Crystal  Space group  System  Theory  Remark  Result
one Ag adatom on free-standing graphene with a H-saturated four-atom hole (one C and its three neighbours removed), one H per each of 6 edge atoms  -  -  r2SCAN+rVV10  this method missed its lab check  depth of the deepest binding site below the free-atom energy (positive if bound) 0.81 eV; E_TS (through-sheet penetration, free atom = 0) 0.12 eV; energy at the most stable site relative to bulk Ag 2.35 eV; relative energy of the pass-through transition state (zero: Ag atom in its bulk) 3.29 eV; relative energy of the deepest site (zero: adatom on pristine sheet) -0.54 eV; transition-state energy for passing through the sheet, relative to an adatom on the pristine sheet 0.40 eV
theta-Al2O3  C2/m  vacancy of Al next to a vacancy of O, charge 0, spin 1/2, on the Al site with 4 O at a mean 1.77 Å and the O site with 3 Al at a mean 1.83 Å, about Cs symmetry, nucleus: Al with 6 O at 1.85 to 2.04 Å, 1.89 Å from the atom with the most spin, mean of 2 alike  PBEsol on HSE06 geometries  the isotropic part lacks core polarization  isotropic hyperfine parameter a for ²⁷Al -22.8 MHz; ²⁷Al anisotropic hyperfine constant b (A∥ = a + 2b) 1.01 MHz
Si(100)-(2×1), with one Cl on each dimer atom  -  MoO2Cl2 adsorbed, 1.18 nm² cell  r2SCAN+rVV10  not checked against measurements  non-dissociative adsorption energy (negative if bound) -0.31 eV
Mo (110) surface, no adsorbates  -  etch step CH3F(g) → CH3 (on 3 Mo) + F (on 3 Mo) (CH3F breaking its C-F bond), 1.12 nm² cell  rev-vdW-DF2//r2SCAN+rVV10  not checked against measurements  saddle-point energy relative to the separated reactants 0.43 eV; activation barrier in the reverse direction 3.00 eV
monoclinic HfO2  P21/c  interstitial Hf, in its lowest form at each charge  HSE06 hybrid DFT  a doubtful state; not checked against measurements  ε(4+/3+) − E_v 3.26 eV; pressure coefficient of the (+4/+3) charge transition level with respect to the valence band edge -15 meV/GPa; d[E_C − ε(+4/+3)]/dP 16 meV/GPa
aqueous [In(NH2OH)3(H2O)3]³⁺  -  octahedral, singlet, ligand bound by 3 O on N, protonated at amine N ×3; ligand, in any protonation state: hydroxylamine  ωB97M-V/SMD//B3LYP-D4 with no outer waters  -  lowest Wiberg bond order from In to the ligand's O on N 0.40; highest Wiberg bond order from In to the ligand's O on N 0.41; smallest Wiberg bond order among the In–OH2 bonds 0.30; largest In–O(water) Wiberg bond index 0.31
bare Ge(100) slab with p(2×2) dimer buckling  -  O atom (in ClMoO2; bonded to Mo, and to Ge of the surface) of the adsorbed product of the step MoO2Cl2 → MoO2Cl* + Cl*, coverage 0.78 per nm²  r2SCAN on r2SCAN+rVV10 geometries  the product may have lower forms; less sure, as electrons probably drifted into a level that the hole pulls down  q_Bader(O) with the core hole (hole charge included) -0.71 e; number of electrons gained by the adsorbate on core-hole formation from Bader analysis, which overestimates the charge transfer 0.57
hydroxylated (101) surface of α-cristobalite SiO₂, 4.9 OH nm⁻², all single silanols  -  reaction O-BCl2* + H → O-BCl* + HCl (ligand's removal by a hydrogen atom; following O-H* + BCl3 → O-BCl2* + HCl; the grafted B is bonded to one O of the surface), 1.63 nm² cell  rev-vdW-DF2//r2SCAN+rVV10  not checked against measurements  E_a from the adsorbed state 0.70 eV; ΔE_TS with reactants at infinite separation as reference 0.61 eV; E_b,rev referenced to the adsorbed products 0.47 eV; overall reaction barrier, maximum energy rise from any state to a subsequent state, including product desorption 0.70 eV
a-InGaZnO₄ at a low density of 4.75 g/cm³  -  In atom (bonded to 5 O at 2.01 to 2.34 Å), defect-free, quenched sample 6  LAK on r2SCAN geometries  such values missed their lab check, which had only other elements; a learned potential made the glass  nuclear quadrupole interaction constant C_Q(¹¹⁵In) -221 MHz
reaction Ru(acac)* → Ru* + acac* on Ru(10-11)  -  acac: acetylacetonate  r2SCAN+rVV10//rev-vdW-DF2  the same calculation in rev-vdW-DF2 missed its lab check; close to its periodic image, so may depend on the cell's size; the barrier may be too low, as DFT didn't follow the whole path  barrier height from the adsorbed reactant to the transition state 0.68 eV
nickel monoaluminide  Pm-3m  Mg diffusion via vacancies, on Ni's site, paired with a vacancy of Ni  PBEsol on r2SCAN geometries  not checked against measurements  solute–vacancy binding energy (positive = attractive) 0.10 eV
clean Si(001)-2×1, with one Sn atom in the nearest like top site that isn't bonded to the site  -  reaction SiH3CH3(g) → SiH2CH3* + H* (dissociative adsorption) at the two atoms of one dimer (bare Si and bare Si), 2.36 nm² cell  transition-state theory on RPBE//r2SCAN+rVV10  r2SCAN+rVV10 missed its lab check on barriers  decadic logarithm of the rate per available site in 1/s, from the gas phase over the barrier, at 1 Torr and 400 °C -1.2; decadic logarithm of the rate per available site in 1/s, from the gas phase over the barrier, at 1 Torr and 600 °C -0.5; decadic logarithm of the rate per available site in 1/s, from the gas phase over the barrier, at 1 Torr and 800 °C 0.1; decadic logarithm of the rate per available site in 1/s, from the gas phase over the barrier, at 1 Torr and 1000 °C 0.4
monoclinic zirconium dioxide  -  substitutional Ti on the Zr site (Ti(Zr))  DD-RSH-CAM  less sure for a partly filled d or f shell; this method missed its lab check  ε(0/−) − E_v 4.12 eV; E_c − ε(0/−) 2.17 eV; ε(−/2−) − E_v 5.80 eV; E_c − ε(−/2−) 0.49 eV
cyclo[CH₂CH₂CH₂CH₂CH₂CH₂CH₂CH₂]* → cyclo[CH₂CH₂CH₂CH₂CH₂CH₂CH₂CH]* + H* on Ir(111)  -  -  harmonic transition-state theory on RPBE//rev-vdW-DF2  -  log10 of the site-normalized backward rate constant in s⁻¹ at unit coverages, 300 °C 6.6; reactive sticking coefficient at 300 °C (log10) -15.5
gallium nitride  -  defect pair of a N-site vacancy and substitutional Mg on the Ga site (V(N)–Mg(Ga)), in its lowest form at each charge  HSE06 hybrid DFT  not checked against measurements  relaxation volume at charge +2, Fermi level at the top of the valence band 12.4 Å3; relaxation volume in charge state +2 with the Fermi level at the conduction band minimum 24.6 Å3; biaxial strain coefficient of the formation energy ((001) plane, tensile strain positive) in charge state +2, Fermi energy at the valence-band maximum -299 meV/%; strain derivative of the defect formation energy for uniaxial stress along [100] (tensile strain positive), charge state +2, E_F at the VBM, minimum over defect orientations -117 meV/%; formation energy change per unit tensile strain under [100] uniaxial stress, highest value over orientations, q = +2, E_F at the valence band maximum -94 meV/%
beta-silicon nitride  -  defect pair of substitutional C on the Si site and substitutional Al on the Si site (C(Si)–Al(Si)), charge 0, C1 symmetry, local vibrational mode: the 2nd highest of 3  r2SCAN meta-GGA  -  ¹²C→¹³C isotope shift of the harmonic frequency for the defect's C atom -27.0 1/cm; ν_harm(¹⁵N) − ν_harm(¹⁴N) for substitution of one N at a distance of 1.39 Å from the defect C -6.1 1/cm
bare NiSi(010), in the setting Pnma, whose b is the shortest axis  -  surface Si atom (bonded to 4 Ni and Si, and to N of the adsorbate; level with the adsorbate-free surface's top heavy atom) beside intact adsorbed NO, coverage 0.89 per nm²  r2SCAN+rVV10  the thin slab distorts; the surface is metastable, as it has a lower form; at best metastable, as a reacted form is lower  length of the shortest silicon–nickel bond 2.26 Å; longest Si–Ni bond 2.37 Å; r(Si-Si) 2.61 Å; r(Si_surf–N_ads) 1.77 Å
cleavage of hydrogen from surface-bound SiH₂I, with SiHI and H both staying adsorbed, on NiSi₂(111) terminated by silicon  -  -  r2SCAN+rVV10//rev-vdW-DF2  not checked against measurements  ΔE_r (each adsorbed species calculated separately) 0.04 eV
isolated neutral B–K atom pair  -  lowest electronic state found, relative to the separate atoms  scalar-relativistic r2SCAN  not checked against measurements  E_int at R = 1.3 Å 8.272 eV; E_int at R = 1.4 Å 5.772 eV; E_int at R = 1.5 Å 4.035 eV; E_int at R = 1.6 Å 2.757 eV; E_int at R = 1.8 Å 1.009 eV; E_int at R = 2 Å -0.053 eV
2H-MoTe2  P63/mmc  Y on Mo's site, with the pure elements as reservoirs  rev-vdW-DF2 with HSE06 band edges  not checked against measurements  formation energy for E_F in the middle of the band gap -0.74 eV; lowest-formation-energy charge state at midgap -1 e
the gas-phase reaction TaCl4(NHiPr) → TaCl4(NH2) + propene  -  -  transition-state theory on CCSD(T)//PBE0-D3(BJ)  not checked against measurements  log10[k∞(200 °C)/s⁻¹] -12.3; log10[k∞(300 °C)/s⁻¹] -7.6; log10[k∞(400 °C)/s⁻¹] -4.4
isolated neutral Ne–Tc atom pair  -  lowest electronic state found, positive if the Tc end is positive  scalar-relativistic r2SCAN  -  μ(R = 0.5 Å) 0.04 D; μ(R = 0.6 Å) 0.15 D; μ(R = 0.7 Å) -0.46 D; μ(R = 0.8 Å) -1.27 D; μ(R = 0.9 Å) -2.36 D; μ(R = 1 Å) -3.01 D
the Σ17 (223)[1-10] symmetric tilt grain boundary in rock-salt TiN  -  -  DFT (PBEsol)  not checked against measurements  specific grain boundary energy 2.487 J m-2
bixbyite indium(III) oxide  Ia-3  substitutional Hf on the In site (Hf(In)), on the 24d site with 6 O neighbours at a mean 2.19 Å  HSE06 + a hydrogenic model with r2SCAN's band mass  spin-orbit coupling matters here, and is left out; less sure for a partly filled d or f shell; the host's gap may be too narrow; this method missed its lab check  ε(+/0) − E_v 2.58 eV; E_c − ε(+/0) 0.03 eV